Simulation summary

## Ga2AlAs2Sb (P3m1, No. 156), Cd_{Al}, sublattice concentration 1/4
r²SCAN results
lattice constant a: 4.123 Å
lattice constant c: 10.24 Å
mean distance from the doped site to its 4 nearest neighbours: 2.640 Å
change in volume per atom: 1.278 %